When the point defect Pb_In (site 3 of 3) in In3GaS4 (indium gallium sulfide) (space group P3m1) (1 in 12) is calculated with MACE-MPA-0+D3(BJ) (machine-learned potential), the substitution energy is 1.3 eV.

We ran GGA-PBEsol on a vanadium substitutional on tungsten in MoWO6 (molybdenum tungsten oxide) (space group P4mm) (1 in 4) and found that its calculated maximum gap around the Fermi energy is 0.234 eV and its calculated E_LUMO − E_HOMO is 0.000 eV.

When Zn4Te3Se (space group P-43m) is calculated with Stillinger-Weber (force field), the cell volume per atom is 27 Å³ per atom.

We ran GGA-PBEsol on a 2D slab of Hf4Zr2Se11S and found that its valence band maximum below the vacuum level is 5.5 eV.

When the point defect As_P (site 5 of 6) in InGa5P6 (indium gallium phosphide) (space group P1) (1 in 12) is calculated with HSE06, the calculated maximum gap around the Fermi energy is 2.110 eV and the calculated E_LUMO − E_HOMO is 2.110 eV.

We ran r2SCAN+D3(BJ) on a 2D slab of SnPtS2Se2 (space group P2/m) (1 layer) and found that its cleavage energy is 0.3 J/m2.

We ran GGA-PBE on a (001) film of TiO2 (about 9 Å thick, with S for the outermost O) and found that its E_vac − E_CBM is 5.5 eV.

We ran GGA-PBE on the neutral point defect P_N (site 4 of 4) in B3N2P (space group Cm) (36-atom cell, from the pure elements) (remark: doubtful: it includes the strain energy of another functional's geometry) and found that its defect formation energy is 3.1 eV.

We ran LDA on Al2In2P2AsSb (space group Pm) and found that its electron effective mass m* is 0.09 m_e.

We ran GGA-PBE on a 2H-LiNbS2(10-10) slab (5.8 Å film) (remark: doubtful: it includes the strain energy of another functional's geometry) and found that its γ_surf is 1.4 J/m2.

We ran HSE06@PBE on the (11-20) face of Al2O3 (alumina) (space group R-3) (7.3 Å film) and found that its E_vac − E_CBM is 3.3 eV. Measurements on Al2O3 (amorphous) find an electron affinity of 3 eV.

When the neutral point defect V_Fe (next to 4 Fe and 4 Mn) in intermetallic MnFe3 (space group P4/mmm) (32-atom cell, Fe-rich) is calculated with r²SCAN (remark: doubtful: it includes the strain energy of another functional's geometry), the defect formation energy is 2.4 eV.

When an intermetallic AlCu(11-20) slab (space group P-6m2) (5.6 Å film) is calculated with GGA-PBE, the DOS within ~0.2 eV of E_F is 0.431 states/eV per atom.

We ran MACE-MPA-0 (machine-learned potential) on the neutral point defect V_N (next to 2 Hf, 1 Nb and 3 Ti) in HfTi2Nb2N5 (hafnium titanium niobium nitride) (space group C2/m) (30-atom cell, from the pure elements) and found that its defect formation energy is 2.4 eV.

We ran GGA-PBE on an intermetallic Mo4Ag(010) slab (space group Fmmm) (6.6 Å film) and found that its γ_surf is 2.2 J/m2.

When the neutral point defect V_Cu in intermetallic MgCu2 (space group Fd-3m) (24-atom cell) is calculated with r²SCAN, the DOS within ~0.4 eV of E_F is 0.361 states/eV per atom.

When intermetallic AuBe (space group P2_13) is calculated with r²SCAN, the DOS within ~0.4 eV of E_F is 0.209 states/eV per atom.

We ran GGA-PBE on a zinc-blende gallium phosphide(110) slab (space group F-43m) (9.6 Å film) (remark: doubtful: it includes the strain energy of another functional's geometry) and found that its γ_surf is 0.8 J/m2. When the (110) surface of GaP (F-43m) is measured, the surface energy is 1.9 J/m² (zinc-blende, (110) face).

We ran r²SCAN on a D022 tantalum trialuminide(100) slab (11.5 Å film) and found that its calculated band gap E_g is 0.0 eV. Experiment gives bulk TaAl3 (I4/mmm) a band gap of 0 eV (metallic, no gap).

We ran PET-MAD-S 1.6 (machine-learned potential) on TaGe2 (tantalum digermanide) (space group Fddd) and found that its formation energy per atom is -0.2 eV per atom.

When the (10-10) surface of wurtzite CdTe (space group P63mc) (4.0 Å film) is calculated with HSE06@PBE, the E_vac − E_CBM is 3.3 eV. When CdTe (zinc blende, F-43m) is measured, the electron affinity is 4.28 eV (300 K).

When intermetallic TiNbRu2 (space group P4/mmm) is calculated with GGA-PBEsol, the unit cell dimension a is 4.373 angstrom, the lattice constant c is 3.097 angstrom, the mass per unit volume is 9.614 g/cm³, the mean NN distance is 2.679 angstrom and the average distance from Ru to its 8 nearest neighbors is 2.679 angstrom.

When a slab model of the (010) surface of intermetallic TiAl2 (about 12 Å thick, with Ir for the outermost Al) is calculated with GGA-PBE, the WF is 4.1 eV.

We ran GGA-PBE on the (010) face of BiSeCl (bismuth selenochloride) (space group Pnma) (6.2 Å film) and found that its calculated band gap E_g is 1.5 eV.